scandium oxide (Sc2O3) (R-3c, No. 167), O-site P (P_{O}) | the study of a defect (r²SCAN, along one configuration coordinate) | width of the defect's emission band at half its height, at 300 K 0.57 eV | defect's Huang-Rhys factor 12.1
copper niobium oxide (Cu2Nb8O21) (C2/m, No. 12), Cl at an interstitial site (Cl_{i}) | r²SCAN, against HSE06's band edges | defect's acceptor level, above the valence-band top 0.45 eV | defect's deepest level, from the nearer band edge 0.45 eV
C1 La2 Mn2 Si2 (C2/m, No. 12) | r2SCAN meta-GGA | formation energy -0.54 eV/atom
(010) intermetallic LaMg4Al2 surface (Cmmm, No. 65) | r2SCAN meta-GGA | surface energy 0.84 J/m2
(001) intermetallic ScAgAl5 surface (P4/mmm, No. 123) | r2SCAN meta-GGA | surface energy 1.12 J/m2
spinel Co2GeO4 | r²SCAN+U | density 5.84 g/cm³ | energy above competing phases -14 meV/atom
ordered Mg0.9375Zn0.0625 (P-6m2, No. 187) | r2SCAN meta-GGA | bulk modulus 41 GPa
intermetallic U2Pt3Al (C2/m, No. 12) | r2SCAN meta-GGA | shear modulus 36 GPa | Young's modulus 99 GPa